Calculated properties

| Compound | Space group | Method | r²SCAN band gap including spin–orbit coupling [eV] |
|---|---|---|---|
| Zn3Te2S | Cc | r2SCAN with spin-orbit coupling | 1.69 |